Simulation summary

Task: estimate the PBEsol result for a (100) slab of Rh2NdB2C (I4/mmm) (5.7 Å thin film).
Answer: work function 4.1 eV

Q: What does PBEsol give for a (10-10) slab of In4Ag2PdBa (R-3m) (5.4 Å thin film)?
A: The work function is 3.6 eV.

Task: estimate the PBEsol result for a (110) slab of MoHfO4 (I41/amd) (5.3 Å thin film) (remark: doubtful).
Answer: work function 3.5 eV

Task: estimate the r2SCAN result for a (101) slab of AuZr4Ge (P4/mcc) (4.2 Å thin film).
Answer: work function 3.7 eV

Task: estimate the MS0 result for a (010) slab of GaAgSr2 (Amm2) (9.1 Å thin film).
Answer: work function 2.8 eV

Task: estimate the r2SCAN+SOC result for a (001) slab of Zn3Ir2Ca3 (Cmcm) (7.4 Å thin film).
Answer: work function 3.9 eV

Task: estimate the r2SCAN result for a (110) slab of ZnRhFeTa (F-43m) (4.2 Å thin film).
Answer: work function 4.5 eV

Task: estimate the HSE06 result for a (11-20) slab of Pd2LaMg (R-3m) (9.0 Å thin film).
Answer: work function 3.5 eV

Task: estimate the BEEF-vdW result for the (110) surface of RuCu2Al3 (P4/mmm) (12.8 Å film).
Answer: work function 4.8 eV

Task: estimate the SOGGA result for the (110) surface of CaAuInGa (C2/m) (8.2 Å film).
Answer: work function 3.0 eV

Task: estimate the PBEsol result for a (11-20) slab of MoTa2N3 (P-6m2) (7.3 Å thin film).
Answer: work function 4.5 eV

Q: What does optB88-vdW give for a (11-20) slab of Cu2AgCo3 (P3m1) (3.8 Å thin film)?
A: The work function is 4.2 eV.